Simulation summary

According to PW91, willemite-II Si3N4 (I-43d) (-1.5% biaxial strain in the (001) plane, other dimensions held) has an E(ε) − E(0) of 8.145 meV atom⁻¹ and a mean in-plane stress σ∥ (positive = tensile) of -8.913 GPa.
According to DFT-r2SCAN, GaCu (P3m1) (remark: doubtful: it includes the strain energy of another functional's geometry) has an E_f of 0.07 eV atom⁻¹.
At the DFT-PBE level, Br1 H2 Na2 Sb1 (Pm) (remark: doubtful) shows a mh* (harmonic average over directions) of 0.744 m0.
According to RPBE, a 2D sheet of Br2 Mn1 O2 Ti1 (remark: doubtful: it includes the strain energy of another functional's geometry) has an E_f of -1.67 eV atom⁻¹.